First-principles data

At the rev-vdW-DF2 level, CH2OH adsorbed on Al-terminated θ-CuAl2(001) shows a nearest surface Al distance from adsorbate C of 2.06 Å, a nearest surface Al distance from adsorbate O of 1.97 Å, a C–H bond length in the adsorbate of 1.10 Å, a C–O bond length in the adsorbate of 1.52 Å and an O–H bond length in the adsorbate of 0.98 Å.